Simulation summary

YCuMnTe3 [#63] was studied in rVV10, where its ΔHf equals -0.53 eV/atom.
Within PBEsol, Ga4Al3In3P4Sb6 [#8] is found to have a ΔHf of -0.16 eV/atom.